Simulation summary

* BaLa2Co (11-20) surface (space group R3m), 4.1 Å film: DFT (r2SCAN) surface energy γ 0.46 J/m^2
* Rb2Au2SeTe (010) surface (space group Amm2), 14.0 Å film: SG4 (remark: doubtful: it includes the strain energy of another functional's geometry) surface energy γ 0.12 J/m^2
* MgTiZn (001) surface (space group P4/nmm), 10.3 Å film: hybrid DFT (HSE06) (remark: doubtful: it includes the strain energy of another functional's geometry) surface energy γ 0.65 J/m^2
* FeW3 (space group Fm-3m), (110) surface, 8.7 Å film: DFT-PBEsol surface energy γ 3.24 J/m^2
* V5Pt4Ni (space group P4/mmm), (101) surface, 7.9 Å film: BEEF-vdW (remark: doubtful: it includes the strain energy of another functional's geometry) surface energy γ 2.45 J/m^2
* NbRu2NiAl2 (space group Amm2), (010) surface, 4.2 Å film: DFT (LDA) (remark: doubtful: it includes the strain energy of another functional's geometry) surface energy γ 2.36 J/m^2
* Pt2Cu5Ge (100) surface (space group Pbam), 10.5 Å film: HSEsol (remark: doubtful: it includes the strain energy of another functional's geometry) surface energy γ 1.77 J/m^2
* NiTi (001) surface (space group P21/m), 13.9 Å film: WC (remark: doubtful: it includes the strain energy of another functional's geometry) surface energy γ 1.92 J/m^2